We ran r²SCAN on Ba2MgAg4In3 (space group P-4m2, no. 115) and found that its (ρλ)_max (worst transport axis) is 21.7 ×10⁻¹⁶ Ω m². We ran r²SCAN on Zr6SnBi2 (space group P-62m, no. 189) and found that its (ρλ)_max (worst transport axis) is 62.0 ×10⁻¹⁶ Ω m². When BaZn2GaAl (space group I-4m2, no. 119) is calculated with r²SCAN, the (ρλ)_max (worst transport axis) is 21.2 ×10⁻¹⁶ Ω m². When Zr3Fe8Al (space group R3m, no. 160) is calculated with r²SCAN, the (ρλ)_max (worst transport axis) is 26.2 ×10⁻¹⁶ Ω m² and the current spin polarization is 29 %. When Nb3SiS6 (space group P6322) is calculated with r²SCAN, the (ρλ)_max (worst transport axis) is 58.3 ×10⁻¹⁶ Ω m². We ran r²SCAN on Y2Ni2Ir2P3 (space group I-4m2) and found that its (ρλ)_max (worst transport axis) is 51.3 ×10⁻¹⁶ Ω m². When Tl3Mg2SbTe6 (space group C2/m, no. 12) is calculated with r2SCAN+rVV10, the (ρλ)_max (worst transport axis) is 35.6 ×10⁻¹⁶ Ω m². We ran r²SCAN on Ca3HfPd4 (space group P4/mmm, no. 123) and found that its (ρλ)_max (worst transport axis) is 27.9 ×10⁻¹⁶ Ω m². When AgCu2SiS4 (space group I-42m, no. 121) is calculated with r²SCAN, the (ρλ)_max (worst transport axis) is 33.5 ×10⁻¹⁶ Ω m² and the current spin polarization is -43 %. We ran r2SCAN+rVV10 on InZr2S4 (space group P2/m, no. 10) and found that its (ρλ)_max (worst transport axis) is 110 ×10⁻¹⁶ Ω m². When Hf2ZrCu (space group P4/mmm) is calculated with r²SCAN, the (ρλ)_max (worst transport axis) is 40.7 ×10⁻¹⁶ Ω m². When tetragonal V2O(PO4) is calculated with r2SCAN+U, the (ρλ)_max (worst transport axis) is 542 ×10⁻¹⁶ Ω m² and the current spin polarization is 100 %. We ran r²SCAN on Sc3Se2S (space group Immm) and found that its (ρλ)_max (worst transport axis) is 41.8 ×10⁻¹⁶ Ω m². When CrRh (space group Cmmm, no. 65) is calculated with r²SCAN, the (ρλ)_max (worst transport axis) is 17.8 ×10⁻¹⁶ Ω m². When Y2Zn3 (space group Cmcm, no. 63) is calculated with r²SCAN, the (ρλ)_max (worst transport axis) is 34.1 ×10⁻¹⁶ Ω m² and the current spin polarization is 12 %. We ran r²SCAN on PdAgSb4 (space group P21/c, no. 14) and found that its (ρλ)_max (worst transport axis) is 18.2 ×10⁻¹⁶ Ω m². We ran r²SCAN on CoNi2IrAl4 (space group R-3m, no. 166) and found that its (ρλ)_max (worst transport axis) is 16.2 ×10⁻¹⁶ Ω m² and its current spin polarization is 52 %. When Ba2Ni9B6 (space group R-3c, no. 167) is calculated with r²SCAN, the (ρλ)_max (worst transport axis) is 28.5 ×10⁻¹⁶ Ω m². We ran r²SCAN on Zr4Ru3Pd (space group Pmmm, no. 47) and found that its (ρλ)_max (worst transport axis) is 14.7 ×10⁻¹⁶ Ω m². When MnCo2ZnN (space group P4/mmm, no. 123) is calculated with r²SCAN, the (ρλ)_max (worst transport axis) is 20.0 ×10⁻¹⁶ Ω m² and the current spin polarization is 7 %. We ran r²SCAN on Sc6SiSe5 (space group C2/m, no. 12) and found that its (ρλ)_max (worst transport axis) is 21.2 ×10⁻¹⁶ Ω m². We ran r²SCAN on Pd6As (space group P4/mmm) and found that its (ρλ)_max (worst transport axis) is 12.9 ×10⁻¹⁶ Ω m². When CaCr2As2 (space group I4/mmm) is calculated with r²SCAN, the (ρλ)_max (worst transport axis) is 40.7 ×10⁻¹⁶ Ω m². We ran r²SCAN on Nb5Ge (space group Cmmm, no. 65) and found that its (ρλ)_max (worst transport axis) is 18.0 ×10⁻¹⁶ Ω m².